DFT results

At the SevenNet-l3i5 (machine-learned potential) level, Y5O [#166] (remark: without LO-TO splitting) shows a top zone-centre optical mode of 192 cm-1.
According to PET-OMat-S (machine-learned potential), Ru2CuAl [P4/mmm] (remark: without LO-TO splitting) has a top zone-centre optical mode of 332 cm-1.
At the MACE-MPA-0 (machine-learned potential) level, NiCr2SrF8 [#65] (remark: without LO-TO splitting) shows a top zone-centre optical mode of 475 cm-1.
According to GGA-PBEsol, Al4Ni3Ru [#123] (remark: without LO-TO splitting) has a top zone-centre optical mode of 391 cm-1.
At the r2SCAN meta-GGA level, CoPuC2 [#38] (remark: doubtful; without LO-TO splitting) shows a top zone-centre optical mode of 1278 cm-1.
According to PET-OMat-S (machine-learned potential), ordered Hg0.5Cd0.5S0.5Te0.5 [#160] (remark: without LO-TO splitting) has a top zone-centre optical mode of 241 cm-1.
According to SevenNet-0 (machine-learned potential), In4SiO8 [C2/m] (remark: without LO-TO splitting) has a top zone-centre optical mode of 882 cm-1.
According to MACE-MPA-0 (machine-learned potential), SnNiCu2 [#123] (remark: without LO-TO splitting) has a top zone-centre optical mode of 205 cm-1.
According to PET-MAD-S 1.6 (machine-learned potential), ZrYGe [#139] (remark: without LO-TO splitting) has a top zone-centre optical mode of 219 cm-1.
According to PET-OMAD-S (machine-learned potential), IrPt2Al4 [C2/m] (remark: without LO-TO splitting) has a top zone-centre optical mode of 391 cm-1.
According to GGA-PBEsol, ZnGaCuPt [#216] (remark: without LO-TO splitting) has a top zone-centre optical mode of 179 cm-1.
According to PET-OMat-S (machine-learned potential), Pd12AuGe3 [P4/mmm] (remark: without LO-TO splitting) has a top zone-centre optical mode of 209 cm-1.
At the MACE-MPA-0 (machine-learned potential) level, Cr5Te4 [#87] (remark: without LO-TO splitting) shows a top zone-centre optical mode of 201 cm-1.
At the GGA-PBEsol level, LuYAsSb [R3m] (remark: without LO-TO splitting) shows a top zone-centre optical mode of 188 cm-1.
According to PET-MAD-S 1.6+D3(BJ) (machine-learned potential), C3H12GaN [#160] (at 2 gigapascals) (remark: without LO-TO splitting) has a top zone-centre optical mode of 3117 cm-1.
At the MACE-MPA-0 (machine-learned potential) level, PtFe3Zr8 [#21] (remark: without LO-TO splitting) shows a top zone-centre optical mode of 226 cm-1.
At the EAM (force field) level, NiPt2Fe [#139] (remark: without LO-TO splitting) shows a top zone-centre optical mode of 241 cm-1.
At the MACE-MPA-0 (machine-learned potential) level, ordered Cd2Mn3Te0.5S1.5Se3 [#6] (remark: without LO-TO splitting) shows a top zone-centre optical mode of 277 cm-1.
According to GGA-PBEsol, ScCsSSe [#160] (remark: without LO-TO splitting) has a top zone-centre optical mode of 298 cm-1.
At the PET-OMAD-S (machine-learned potential) level, In4Se3 [#166] (remark: without LO-TO splitting) shows a top zone-centre optical mode of 134 cm-1.
According to EAM (force field), AlAg8 [#139] (remark: without LO-TO splitting) has a top zone-centre optical mode of 215 cm-1.
At the HSE06+D3(BJ) level, OsO2F4 [#169] (+0.5% (0001) biaxial strain) (remark: without LO-TO splitting) shows a top zone-centre optical mode of 1072 cm-1.
At the MACE-MPA-0 (machine-learned potential) level, Ca2ScBiSn2O9 [Cmmm] (remark: without LO-TO splitting) shows a top zone-centre optical mode of 793 cm-1.
At the MACE-MPA-0 (machine-learned potential) level, ordered GeS0.5Te0.5 [#160] (-0.75% (0001) biaxial strain) (remark: doubtful: it relaxed to a cell whose proportions differ from the given one's by over 8%; without LO-TO splitting) shows a top zone-centre optical mode of 215 cm-1.